free pair of neutral technetium and lanthanum atoms, lowest electronic state found, head-on collision, by centre-of-mass energy by scalar-relativistic PBE0 (remark: not checked against measurements) => distance of closest approach (at 1 eV) 1.729 Å, distance of closest approach (at 3 eV) 1.682 Å, distance of closest approach (at 10 eV) 1.573 Å, distance of closest approach (at 30 eV) 1.413 Å, distance of closest approach (at 100 eV) 1.190 Å, distance of closest approach (at 300 eV) 0.965 Å
free pair of neutral chlorine and molybdenum atoms, lowest electronic state found, head-on collision, by centre-of-mass energy by scalar-relativistic Hartree-Fock (remark: not checked against measurements) => distance of closest approach (at 1000 eV) 0.548 Å, distance of closest approach (at 3000 eV) 0.3748 Å
free pair of neutral magnesium and tellurium atoms, lowest electronic state found, head-on collision, by centre-of-mass energy by scalar-relativistic CCSD(T) (remark: not checked against measurements; the basis may hold a barely bound electron too tightly) => distance of closest approach (at 3000 eV) 0.3572 Å
free pair of neutral hydrogen and sodium atoms, lowest electronic state found, head-on collision, by centre-of-mass energy by scalar-relativistic ωB97M-V (remark: not checked against measurements) => distance of closest approach (at 1000 eV) 0.0943 Å
free pair of neutral chlorine and yttrium atoms, lowest electronic state found, head-on collision, by centre-of-mass energy by scalar-relativistic Hartree-Fock (remark: not checked against measurements) => distance of closest approach (at 1000 eV) 0.539 Å, distance of closest approach (at 3000 eV) 0.366 Å
free pair of neutral argon and indium atoms, lowest electronic state found, head-on collision, by centre-of-mass energy by scalar-relativistic PBE0 (remark: not checked against measurements) => distance of closest approach (at 1000 eV) 0.588 Å, distance of closest approach (at 3000 eV) 0.397 Å
an isolated pair of neutral Si and W atoms, lowest electronic state found, head-on collision, by centre-of-mass energy by scalar-relativistic ωB97M-V (remark: not checked against measurements) => distance of closest approach (at 300 eV) 0.795 Å, distance of closest approach (at 1000 eV) 0.562 Å, distance of closest approach (at 3000 eV) 0.3934 Å
free pair of neutral magnesium and iodine atoms, lowest electronic state found, head-on collision, by centre-of-mass energy by scalar-relativistic MP2 (remark: not checked against measurements) => distance of closest approach (at 1 eV) 1.939 Å, distance of closest approach (at 3 eV) 1.838 Å, distance of closest approach (at 10 eV) 1.628 Å, distance of closest approach (at 30 eV) 1.351 Å, distance of closest approach (at 100 eV) 1.027 Å, distance of closest approach (at 300 eV) 0.783 Å
free pair of neutral strontium and ruthenium atoms, lowest electronic state found, head-on collision, by centre-of-mass energy by scalar-relativistic MP2 (remark: not checked against measurements; far from CCSD(T), as second order isn't enough) => distance of closest approach (at 1 eV) 1.718 Å, distance of closest approach (at 3 eV) 1.661 Å, distance of closest approach (at 10 eV) 1.540 Å
free pair of neutral lithium and cadmium atoms, lowest electronic state found, head-on collision, by centre-of-mass energy by scalar-relativistic LDA (remark: not checked against measurements) => distance of closest approach (at 1000 eV) 0.3277 Å, distance of closest approach (at 3000 eV) 0.1951 Å
free pair of neutral carbon and scandium atoms, lowest electronic state found, head-on collision, by centre-of-mass energy by scalar-relativistic r2SCAN (remark: not checked against measurements) => distance of closest approach (at 1000 eV) 0.3237 Å, distance of closest approach (at 3000 eV) 0.1955 Å
free pair of neutral phosphorus and mercury atoms, lowest electronic state found, head-on collision, by centre-of-mass energy by scalar-relativistic MP2 (remark: not checked against measurements) => distance of closest approach (at 1 eV) 2.187 Å, distance of closest approach (at 3 eV) 1.861 Å, distance of closest approach (at 10 eV) 1.600 Å, distance of closest approach (at 30 eV) 1.347 Å, distance of closest approach (at 100 eV) 1.071 Å, distance of closest approach (at 300 eV) 0.837 Å
free pair of neutral krypton and rhodium atoms, lowest electronic state found, head-on collision, by centre-of-mass energy by scalar-relativistic ωB97M-V (remark: not checked against measurements) => distance of closest approach (at 1000 eV) 0.652 Å, distance of closest approach (at 3000 eV) 0.4659 Å
free pair of neutral sulfur and lanthanum atoms, lowest electronic state found, head-on collision, by centre-of-mass energy by scalar-relativistic ωB97M-V (remark: not checked against measurements) => distance of closest approach (at 1000 eV) 0.581 Å, distance of closest approach (at 3000 eV) 0.3945 Å
free pair of neutral nickel and tantalum atoms, lowest electronic state found, head-on collision, by centre-of-mass energy by scalar-relativistic MP2 (remark: not checked against measurements; lacks spin-orbit coupling, which matters here; less sure, as one determinant describes the pair poorly; far from CCSD(T), as second order isn't enough) => distance of closest approach (at 30 eV) 1.259 Å
free pair of neutral nitrogen and silicon atoms, lowest electronic state found, head-on collision, by centre-of-mass energy by scalar-relativistic LDA (remark: not checked against measurements; the basis may hold a barely bound electron too tightly) => distance of closest approach (at 3000 eV) 0.1744 Å